DFT results

B3LYP-D4/C-PCM predicts that the 2nd TS of Si-O scission in SiO$_2$ wet etching (etchant HF, water solvent, cluster model Si(OH)$_2$F-OSiH$_3$) (3 further explicit waters, etchant at 1 mol/L, associative path; at this point: H transfer) has a r(Si–O_leaving) of 1.822 Å and an imaginary frequency (absolute value) of 519 cm-1.
HSE predicts that wurtzite AlN with Y on 50% of the cation sites (stress-free, one quasi-random Al24Y24N48 cell) (remark: the same calculation in r2SCAN+rVV10 missed its lab check) has a thickness coupling coefficient kt² of 22.1 %.
RPBE gives the Σ5(740)/(810)[001] asymmetric tilt GB in fcc Cu (remark: not checked against measurements) a work of separation of the interface of 1.97 J/m2.
r2SCAN on r2SCAN+rVV10 geometries predicts that a free-standing (112) film of 8 cation layers cut from tetragonal (P42/nmc) ZrO2 (indexed on a 3.6 × 3.6 × 5.2 Å cell, with 3 × (O replaced by 2 F) on each face per 37 Å² cell) (remark: not checked against measurements; it may have no barrier to the lower form; only metastable) has a specific surface energy (mean of both faces, relative to the crystal and free HF and H2O at 0 K) of -1.28 J/m2, an E$_{rel}$ w.r.t. bulk monoclinic P21/c, HF(g) and H$_2$O(g) at 0 K of -290.5 meV per cation, a ΔE per O → 2 F exchange vs. the bare slab (HF in, H$_2$O out, negative if favorable) of -2.305 eV and an absolute vacuum-level difference between the two surfaces of 0.00 eV.